DFT results

Formula & Case & Method & Remark & Result \\
\hline
amorphous phase of In-Ga-Zn-O with 3:1:1 cation stoichiometry & O atom (of a hydroxyl; neighbours In at 2.20 Å (which has 5 O), In at 2.21 Å (6 O), In at 2.38 Å (6 O); H at 1.009 Å; 1.01 Å from the defect) at interstitial H (charge +1; as a hydroxyl; nearest metals In at 2.6 Å, In at 2.6 Å, In at 2.8 Å, In at 2.9 Å and In at 3.1 Å) & LAK on r2SCAN geometries & such values missed their lab check; a learned potential made the glass & ¹⁷O C_Q -3.93 MHz; electric field gradient asymmetry parameter 0.42 \\
amorphous InGaZnO$_{4}$ & O atom (bonded to 1 In, 1 Ga and 1 Zn; 3.12 Å from the defect) at an O vacancy (charge 0; the missing O was bonded to 1 In and 3 Zn; nearest metals In at 1.6 Å, Zn at 1.8 Å, Zn at 2.2 Å, Zn at 2.6 Å and In at 3.2 Å) & LAK on r2SCAN geometries & such values missed their lab check; a learned potential made the glass & ¹⁷O C_Q 4.35 MHz \\
amorphous InGaO_x (In/Ga = 3/1) & O atom (bonded to 3 Ga; 3.02 Å from the defect) at an O vacancy (charge 0; the missing O was bonded to 1 In and 2 Ga; nearest metals Ga at 1.5 Å, In at 1.9 Å, Ga at 2.4 Å, Ga at 2.7 Å and Ga at 3.5 Å) & LAK on r2SCAN geometries & such values missed their lab check; a learned potential made the glass & ¹⁷O C_Q 6.72 MHz \\
amorphous phase of In-Ga-Zn-O with 5:1:3 cation stoichiometry & O atom (bonded to 1 In, 1 Ga and 2 Zn; 2.81 Å from the defect) at an O vacancy holding one H (charge -1; as H on metal; the missing O was bonded to 2 In, 1 Ga and 1 Zn; nearest metals In at 1.8 Å, In at 1.9 Å, In at 2.7 Å, In at 3.3 Å and Ga at 3.6 Å) & LAK on r2SCAN geometries & such values missed their lab check; a learned potential made the glass; it may ionize in a larger cell; metals trap two of the electrons, and in HSE06 such forms are almost never as stable as charge +1; the sign means little, as η is near 1 & ¹⁷O C_Q -2.12 MHz \\
amorphous GaZnO_x (Ga/Zn = 2/1) & O atom (bonded to 2 Ga and 1 Zn; 3.31 Å from the defect) at interstitial H (charge -1; as a hydroxyl; nearest metals Ga at 2.4 Å, Zn at 2.4 Å, Ga at 2.7 Å, Ga at 2.9 Å and Ga at 2.9 Å) & HSE06 on r2SCAN geometries & such values missed their lab check; a learned potential made the glass; metals trap two of the electrons, and in HSE06 such forms are almost never as stable as charge +1; includes a lasting rearrangement of the glass & ¹⁷O C_Q 5.85 MHz \\
amorphous In-Ga-Zn oxide (In:Ga:Zn = 1:3:2) & O atom (bonded to 1 Ga and 3 Zn; to 1 Ga and 2 Zn without the defect; 2.36 Å from the defect) at interstitial H (charge +1; as a hydroxyl; nearest metals Zn at 2.4 Å, In at 2.4 Å, Zn at 2.5 Å, Zn at 2.7 Å and Zn at 2.7 Å) & LAK on r2SCAN geometries & such values missed their lab check; a learned potential made the glass & ¹⁷O C_Q -3.34 MHz \\
amorphous In-Ga-Zn oxide (In:Ga:Zn = 3:2:1) & O atom (bonded to 1 In, 1 Ga and 2 Zn at 1.79 to 2.26 Å), defect-free, quenched sample 1 & r2SCAN & such values missed their lab check; a learned potential made the glass; the sign means little, as η is near 1 & ¹⁷O C_Q -2.50 MHz; electric field gradient asymmetry parameter 0.98 \\
amorphous Ga$_{2}$O$_{3}$ & O atom (bonded to 4 Ga; 2.95 Å from the defect) at an O vacancy holding one H (charge +1; as H on metal; the missing O was bonded to 3 Ga; nearest metals Ga at 1.7 Å, Ga at 1.9 Å, Ga at 2.5 Å, Ga at 3.1 Å and Ga at 3.5 Å) & HSE06 on r2SCAN geometries & such values missed their lab check; a learned potential made the glass & ¹⁷O C_Q 2.63 MHz \\